Within LAK on r2SCAN geometries, an In atom (neighbours O at 2.07, 2.12, 2.25, 2.25 and 2.35 Å; nearest metal Ga at 3.24 Å; 3.9 Å from the defect) at an O vacancy (charge +2; the missing O was bonded to 2 In and 1 Ga; nearest metals Ga at 2.0 Å, In at 2.5 Å, In at 3.0 Å, In at 3.2 Å and Ga at 3.4 Å) in indium gallium oxide (amorphous, 3 In per 1 Ga) (remark: such values missed their lab check, which had only other elements; a learned potential made the glass; includes a lasting rearrangement of the glass) is found to have a ¹¹⁵In quadrupolar coupling constant C_Q of -225 MHz and an EFG asymmetry parameter η of 0.40.